amorphous Si3N4 with 4.3 NH2 and 4.3 NH per nm², reaction [C4H10N]H* + Ru(EtCp)2 → [C4H10N]Ru(EtCp)* + EtCpH (Ru(EtCp)2 = bis(ethylcyclopentadienyl)ruthenium) at a full inhibitor layer of butylamine (bound by BuNH2 → C4H11N*; 1.7 per nm²), 1.16 nm² cell, gas at 10 Pa by transition-state theory on rev-vdW-DF2//r2SCAN+rVV10 (remark: not checked against measurements; a spectator ligand has slipped on or left its metal; an unconfirmed saddle; its edge-sharing tetrahedra may be unusually reactive; one patch of a glass that a learned potential made; other bonds change too; the slab has a lower form; with estimated vibrations) => log₁₀ of the net reaction rate per surface site (s⁻¹) at 150 °C, side reactions ignored -29.3, log₁₀ of the net reaction rate per surface site (s⁻¹) at 250 °C, side reactions ignored -24.0, log₁₀ of the net reaction rate per surface site (s⁻¹) at 350 °C, side reactions ignored -20.3
methylated amorphous SiO2 as a model for SiOCH, with 2.8 Si–CH3 nm⁻² and 1.4 OH nm⁻², reaction O-H* + CoCp2 → O-Co(C5H5)* + CpH (CoCp2 = bis(cyclopentadienyl)cobalt) at a full inhibitor layer of bis(dimethylamino)dimethylsilane (bound by SiMe2(NMe2)2 + H* → SiC4H12N* + C2H7N; 0.7 per nm²), lateral cell area 1.45 nm², under 10 Pa of gas by transition-state theory on r2SCAN+rVV10 (remark: not checked against measurements; from a constrained structure, not a true saddle; one patch of a glass that a learned potential made; the slab may have a lower form; with estimated vibrations) => log₁₀ of the net reaction rate per surface site (s⁻¹) at 150 °C, side reactions ignored -14.5, log₁₀ of the net reaction rate per surface site (s⁻¹) at 250 °C, side reactions ignored -11.8, log₁₀ of the net reaction rate per surface site (s⁻¹) at 350 °C, side reactions ignored -9.9
bare Ru(0001) surface, reaction aniline → NHPh* + H* (by N-H scission), lateral cell area 1.01 nm², under 10 Pa of gas by transition-state theory on r2SCAN+rVV10 (remark: this method missed its lab check on sticking probabilities; assumes that the H is carried off; with estimated vibrations) => log₁₀ of the net reaction rate per surface site (s⁻¹) at 150 °C, side reactions ignored 4.0, log₁₀ of the net reaction rate per surface site (s⁻¹) at 250 °C, side reactions ignored 4.4, log₁₀ of the net reaction rate per surface site (s⁻¹) at 350 °C, side reactions ignored 4.3, log₁₀ of the net reaction rate per surface site (s⁻¹) at 450 °C, side reactions ignored 4.3
amorphous Al2O3 with 7.2 OH per nm², reaction O-H* + MoCl5 → O-MoCl4* + HCl at a full inhibitor layer of 1,3-diisopropylimidazol-2-ylidene (bound by IiPr → IiPr*; 0.9 per nm²), 1.11 nm² cell, gas at 10 Pa by transition-state theory on r2SCAN+rVV10 (remark: not checked against measurements; one patch of a glass that a learned potential made; the slab has a lower form; with estimated vibrations) => log₁₀ of the net reaction rate per surface site (s⁻¹) at 250 °C, side reactions ignored 4.1, log₁₀ of the net reaction rate per surface site (s⁻¹) at 400 °C, side reactions ignored 4.1, log₁₀ of the net reaction rate per surface site (s⁻¹) at 550 °C, side reactions ignored 4.0
bare W(110) surface, reaction MoOCl4 → MoOCl3* + Cl* at a full inhibitor layer of pyridine (bound by pyridine → C5H4N* + ½ H2; 4.7 per nm²), lateral cell area 1.48 nm², under 10 Pa of gas by transition-state theory on optB88-vdW//r2SCAN+rVV10 (remark: not checked against measurements; each molecule is taken to wait as the bound ion; the adsorbed precursor is ionized, so this holds only at about one per cell; the inhibitors move aside, over an unknown barrier; the product can fall back, so it assumes a further step that takes 1 s; with estimated vibrations) => log₁₀ of the net reaction rate per surface site (s⁻¹) at 250 °C, side reactions ignored -13.2, log₁₀ of the net reaction rate per surface site (s⁻¹) at 400 °C, side reactions ignored -10.5, log₁₀ of the net reaction rate per surface site (s⁻¹) at 550 °C, side reactions ignored -8.9
amorphous HfO2 with 6.7×10¹⁴ OH/cm², reaction [I]* + HfCp(NMe2)3 → NMe2* + [I]Hf(C5H5)(NMe2)2 (HfCp(NMe2)3 = (cyclopentadienyl)tris(dimethylamido)hafnium) at a full inhibitor layer of iodoethane (bound by EtI → C2H5* + I*; 1.7 per nm²), lateral cell area 1.19 nm², under 10 Pa of gas by transition-state theory on r2SCAN+rVV10 (remark: not checked against measurements; from a constrained structure, not a true saddle; one patch of a glass that a learned potential made; other bonds change too; with estimated vibrations) => log₁₀ of the net reaction rate per surface site (s⁻¹) at 150 °C, side reactions ignored -9.7, log₁₀ of the net reaction rate per surface site (s⁻¹) at 250 °C, side reactions ignored -9.2, log₁₀ of the net reaction rate per surface site (s⁻¹) at 350 °C, side reactions ignored -8.9